DFT results

## InGaPAs [P3m1], (11-20) surface, 4.1 Å film
PBE results
remark: doubtful: it includes the strain energy of another functional's geometry
specific surface energy: 0.36 J/m2

## AgAuCuSn(11-20) slab [P3m1], 4.2-Å-thick slab
PBEsol results
specific surface energy: 0.86 J/m2

## CoNiB [Ima2], (010) surface, 9.8 Å film
MACE-MPA-0 (machine-learned potential) results
specific surface energy: 3.11 J/m2

## PdSe₂(0 1 0) slab [Pa-3], 12.7-Å-thick slab
r²SCAN results
specific surface energy: 0.27 J/m2